DFT results

| Crystal | Symmetry | System | Method | Remark | Substitution energy E_sub [eV] |
|---|---|---|---|---|---|
| Ag1 Hg2 In1 S4 | Cm, #8 | mercury-site antimony (site 1 of 2), sublattice concentration 1/8 | HSE06 | - | 1.4 |
| Cu1 Ga1 La1 | P31m, #157 | copper-site platinum (next to 3 Ga and 6 La), sublattice concentration 1/18 | r²SCAN | - | -2.1 |
| AgGa2Se4 | P-42m | Mn substituting for Ag, 1 in 4 | PBEsol | - | -0.7 |
| pseudowollastonite-type strontium metasilicate | - | silicon-site selenium (site 2 of 2), sublattice concentration 1/6 | MS0 | doubtful: it includes the strain energy of another functional's geometry | 7.9 |
| PtCoO2 delafossite | - | cobalt-site zinc, sublattice concentration 1/7 | PBEsol | - | 0.2 |
| Ga1 Pt1 Rh2 Sc4 | R-3m, #166 | gallium-site zinc, sublattice concentration 1/4 | PBEsol | - | 0.4 |
| Ag3 Al1 Cu3 | R3m, #160 | silver-site indium (site 3 of 3), sublattice concentration 1/12 | PBEsol | - | -0.2 |
| Hf1 S2 Se6 Sn3 | P2/m, #10 | sulfur-site chlorine, sublattice concentration 1/4 | MS-B86bl | doubtful: it includes the strain energy of another functional's geometry | -0.5 |
| ordered TaAs0.4P0.6 | P-6m2, #187 | arsenic-site aluminum, sublattice concentration 1/6 | HSE06 | - | 3.1 |
| Co2Al5 | P63/mmc | V substituting for Al (next to 6 Al and 6 Co), 1 in 20 | WC | doubtful: it includes the strain energy of another functional's geometry | 0.6 |
| chalcopyrite zinc tin arsenide | I-42d, #122 | zinc-site manganese, sublattice concentration 1/8 | HSE06 | - | 0.0 |
| La5Ge2Te | Fmmm | Sn substituting for Ge (site 2 of 2), 1 in 8 | PBEsol | - | 0.3 |